Computed values

the reaction Cu(acac)2* + O* → Cu(acac)* + CH3C(O)2CHC(CH3)O* on Cu(111) (acac: acetylacetonate) was studied in rev-vdW-DF2 (remark: this method missed its lab check; the saddle is only one stage's, and another may be higher; DFT didn't follow the whole path), where its activation energy relative to the separately adsorbed reactants equals 0.78 eV.

the reaction HCOOH* + Cl* → HCOO* + HCl* on Mo(321) was studied in optB88-vdW//rev-vdW-DF2 (remark: the same calculation in rev-vdW-DF2 missed its lab check), where its activation energy relative to the separately adsorbed reactants equals 1.47 eV.